Simulation summary

r²SCAN+D3(BJ) predicts that ScSb5Se6Te3 in #8 has a volume of 28.4 Å³ per atom.
GGA-PBEsol predicts that Ga substituting for Nb in Nb3S4 in P63/m (1 in 12) has a density of states within about 0.4 eV of the Fermi level of 0.386 states/eV per atom.